PtNi₂Cu₃ (P3m1); optPBE-vdW (remark: doubtful: it includes the strain energy of another functional's geometry); ΔH_f: 0.04 eV/atom